{"compound": "SiO2(101) (α-cristobalite, single SiOH: 4.9 nm⁻²)", "system": "Sb atom (in a molecule with no bond to the surface; bonded to 3 O) of intact adsorbed Sb(OEt)3, coverage 0.61 per nm²", "method": "r2SCAN on r2SCAN+rVV10 geometries", "Sb Bader charge (ground state) [e]": 1.92}